formula; space group; case; method; remark; result
otherwise H-covered Si(110); -; "band of the rock of BH2 bonded to two Ge (mixed with the twist of BH2 bonded to two Ge; one mode per cell) at the reacting site after the step B2H6(g) → BH3* + BH3(g) (at two bonded surface atoms (bare Ge and bare Ge)), 1.3 nm² cell"; rev-vdW-DF2; the product may have lower forms; harmonic wavenumber 608 cm-1
A-La2O3; -; complex formed by a silicon dopant on a lanthanum site and an aluminum dopant on a lanthanum site, charge -1, C1 symmetry, local vibrational mode: the 2nd highest of 7, mainly a stretch of O-Si; r2SCAN meta-GGA; "its lab check passed, but had no case like this; the structure may be metastable in r2SCAN"; "harmonic wavenumber 701 cm-1; harmonic wavenumber (³⁰Si in place of ²⁸Si at the defect's Si) 693 cm-1"
hydroxylated α-cristobalite SiO2(101) (single silanols, 4.9 OH/nm²); -; band of the Si-O stretch of OH bonded to Si (2 modes per cell) at the reacting site before the step Hf-O-H* + SiCl4 → Hf-O-SiCl3* + HCl (earlier: HfCl4 binds at O-H and loses Cl as HCl, then H2O replaces the grafted group's Cl with OH, releasing HCl (three times)), 1.6 nm² cell; r2SCAN+rVV10; such values missed their lab check in r2SCAN+rVV10; "harmonic wavenumber (intensity-weighted mean) 949 cm-1; harmonic wavenumber with D in place of H 956 cm-1"
OH-covered monoclinic HfO2(-111) (2.3 terminal OH nm⁻², 2.3 bridging OH nm⁻²); -; "band of the antisymmetric deformation of CH3 bonded to C (mixed with the scissor of CH2 bonded to two C; 2 modes per cell) at the reacting site after the step O-H* + Si(nPr)Cl3 → O-Si(nPr)Cl2* + HCl, 1.3 nm² cell"; r2SCAN+rVV10; "such values missed their lab check in r2SCAN+rVV10; the product may have lower forms"; "harmonic wavenumber (intensity-weighted mean) 1491 cm-1; harmonic wavenumber with D in place of H 1081 cm-1"
4H-SiC; -; complex formed by a boron dopant on a silicon site and a boron dopant on a silicon site, 4H polytype, charge 0, C1 symmetry, local vibrational mode: the 3rd highest of 4, mostly of atoms other than the defect's B and B, in a phonon gap; PBEsol at r2SCAN's lattice; its lab check passed, but had no case like this; harmonic wavenumber 690 cm-1
bare Mo(110); -; "band of the B-Cl stretch of Cl bonded to B and two Mo (mixed with the Mo-B stretch of B bonded to two Cl and three Mo; B-Cl stretch of Cl bonded to B and Mo; one mode per cell) at the reacting site after the step BCl3 → BCl2* + Cl*, 1.1 nm² cell"; DFT (PBEsol); "such values missed their lab check in r2SCAN+rVV10; the product may have lower forms"; harmonic wavenumber 560 cm-1
amorphous InGaZnO4 surface model (OH coverage = 6.9 nm⁻²); -; "band of the bend of OH bonded to two Zn (mixed with the bend of OH bonded to Ga and In; the lower in wavenumber of 2 such; one mode per cell) at the reacting site before the step O-H* + O-AlMe2* → (O)2AlMe* + CH4 (earlier: AlMe3 monomer binds at O-H and loses Me as CH4), 1.2 nm² cell"; rev-vdW-DF2; "such values missed their lab check in r2SCAN+rVV10; one small patch, and a learned potential made the glass"; harmonic wavenumber 808 cm-1
β-Si3N4(0001) with NH2 and NH coverages of 6.0 and 6.0 nm⁻²; -; band of the antisymmetric C-H stretch of CH2 bonded to two C (one mode per cell) at the reacting site after the step N-H* + Ru(EtCp)(dmpd) → N-Ru(EtCp)* + Hdmpd (dmpd = 2,4-dimethylpentadienyl), 1.5 nm² cell; DFT (PBEsol); "such values missed their lab check in r2SCAN+rVV10; the product may have lower forms"; harmonic wavenumber 2960 cm-1
wurtzite GaN; P63mc; S on N's site next to Sc on Ga's site, charge +1, C3v symmetry, local vibrational mode: the highest of 2, 2-fold degenerate, in a phonon gap; RPBE at r2SCAN's lattice; its lab check passed, but had no case like this; harmonic wavenumber 392 cm-1
Ru(0001), with a quarter layer of O in hcp hollows (2×2); -; band of the C-H stretch of CH bonded to two C and Pt (4 modes per cell) at the reacting site after the step Pt(MeCp)Me3 → C9H15Pt* + H* (Pt(MeCp)Me3 dissociates at a C-H bond of the ring's methyl), 1.0 nm² cell; rev-vdW-DF2; "such values missed their lab check in r2SCAN+rVV10; the product may have lower forms"; harmonic wavenumber (intensity-weighted mean) 3140 cm-1